Computed values

- cleavage of SiH₂Cl₂* into SiHCl₂* + H* on a TaSi₂(101̄2) slab terminated by Si and pre-covered by 3.9 N(CH₃)₂ per nm², cell cross-section 1.53 nm^2: rev-vdW-DF2 (remark: this method missed its lab check on clean surfaces' barriers; an adsorbed state may be short-lived; it may split as it lands; the layer rearranges into a higher form than its reference, and a lower one may exist; getting through the layer probably has a higher barrier) forward activation barrier from the adsorbed reactant 0.20 eV